DFT results

Task: estimate the RPBE result for W diffusion along the Σ3 (111)[1-10] symmetric tilt grain boundary in fcc Ir (remark: the same calculation in r2SCAN missed its lab check).
Answer: ΔE_sub of W relative to the most stable W state there 0.00 eV and energy of the W_Ir–V_Ir pair relative to the most stable W state there 1.11 eV